First-principles data

reaction IrCp(CO)2* + O* → IrCp(CO)* + CO2* on Ir(100) by harmonic transition-state theory on r2SCAN+rVV10//rev-vdW-DF2 (remark: the same calculation in rev-vdW-DF2 missed its lab check on barriers; an adsorbate's ring lies on the surface, and has nearly left its metal; the saddle is only one stage's, and another may be higher; DFT didn't follow the whole path) => base-10 logarithm of the per-site forward rate constant in s⁻¹ at 200 °C and unit coverages -6.6, base-10 logarithm of the per-site forward rate constant in s⁻¹ at 300 °C and unit coverages -3.2, base-10 logarithm of the per-site forward rate constant in s⁻¹ at 400 °C and unit coverages -0.7, log10 of the reverse rate constant in s⁻¹ at 300 °C, per site at unit coverages 1.1
reaction RuF₅* + Al* → RuF₄* + AlF* on Al-terminated RuAl(100) precovered with 14.9 Al per nm², 1.07 nm² cell by harmonic transition-state theory on r2SCAN+rVV10//rev-vdW-DF2 (remark: the same calculation in rev-vdW-DF2 missed its lab check on clean surfaces' barriers; the surface itself rearranges; it may split as it lands; the layer is metastable; the barrier may be too low, as DFT didn't follow the whole path; may be too fast, as any rise to the separated fragments isn't counted; further bonds break past the saddle) => base-10 logarithm of the per-site forward rate constant in s⁻¹ at 200 °C and unit coverages 6.7, base-10 logarithm of the per-site forward rate constant in s⁻¹ at 300 °C and unit coverages 7.9, base-10 logarithm of the per-site forward rate constant in s⁻¹ at 400 °C and unit coverages 8.8
HCOOH(ads) → CHOH(ads) + O(ads) on chd-precovered (1.9 nm⁻²) Ru(0001), 1.59 nm² cell, chd: 1,3-cyclohexadiene by harmonic transition-state theory on optB88-vdW//rev-vdW-DF2 (remark: the same calculation in rev-vdW-DF2 missed its lab check on clean surfaces' barriers) => log10 kf(200 °C) in s⁻¹ 4.5, log10 kf(300 °C) in s⁻¹ 5.9, log10 kf(400 °C) in s⁻¹ 6.9
reaction Al(C2H5)(hfac)* → Al(C2H5)* + hfac* on Al/Cu-terminated θ-CuAl2(101), hfac: hexafluoroacetylacetonate by harmonic transition-state theory on rev-vdW-DF2 (remark: this method missed its lab check on barriers; the surface itself rearranges) => log10 kf(200 °C) in s⁻¹ -0.8, log10 kf(300 °C) in s⁻¹ 1.7, log10 kf(400 °C) in s⁻¹ 3.5, log10 of the reverse rate constant in s⁻¹ at 300 °C, per site at unit coverages 9.3
Si₃H₈* → SiH₃SiH₂SiH₂* + H* on the Si-terminated NiSi₂(111) surface with 1.7 PF₃/nm² preadsorbed, 1.15 nm² cell by harmonic transition-state theory on optB88-vdW//rev-vdW-DF2 (remark: the same calculation in rev-vdW-DF2 missed its lab check on clean surfaces' barriers; only an estimate, as no saddle converged) => log10 kf(200 °C) in s⁻¹ 4.0, log10 kf(300 °C) in s⁻¹ 5.5, log10 kf(400 °C) in s⁻¹ 6.5, log10(sr) at 300 °C, with sr the reactive sticking coefficient without blocking by the layer -4.6
the reaction CH3CH(CH3)OH* → CH3CH(CH2)OH* + H* on Mo(110) precovered with 1.7 C6H6 per nm², 1.75 nm² cell by harmonic transition-state theory on r2SCAN+rVV10//rev-vdW-DF2 (remark: the same calculation in rev-vdW-DF2 missed its lab check on clean surfaces' barriers; may be too fast, as any rise to the separated fragments isn't counted) => log10 kf(200 °C) in s⁻¹ 3.2, log10 kf(300 °C) in s⁻¹ 4.8, log10 kf(400 °C) in s⁻¹ 6.0
CH₂CH* → C₂H₂* + H* on Al/Cu-terminated η2-CuAl(001) (axes b < c < a) by harmonic transition-state theory on RPBE//rev-vdW-DF2 => log10 kf(200 °C) in s⁻¹ 4.0, log10 kf(300 °C) in s⁻¹ 5.7, log10 kf(400 °C) in s⁻¹ 6.9, log10 of the reverse rate constant in s⁻¹ at 300 °C, per site at unit coverages 5.7
the reaction AlCpI2* → AlCpI* + I* on Al-terminated Ni2Al3(10-11) by harmonic transition-state theory on RPBE//rev-vdW-DF2 (remark: an adsorbate's ring lies on the surface, and has nearly left its metal) => log10 kf(200 °C) in s⁻¹ 11.9, log10 kf(300 °C) in s⁻¹ 12.1, log10 kf(400 °C) in s⁻¹ 12.2